r²SCAN+rVV10 gives a surface F atom (bonded to 2 Hf; 0.3 Å below the adsorbate-free surface's top heavy atom; one of 3 alike) beside intact adsorbed SiMe3(NMe2) on fluorinated monoclinic HfO2(-111) surface (18.3 F/nm²) (coverage 0.76 × 10¹⁴ cm⁻²) (remark: the surface is metastable, as it has a lower form; a bond of the surface opens) a shortest F–Hf bond length of 2.06 Å and a d_max(F–Hf) of 2.21 Å.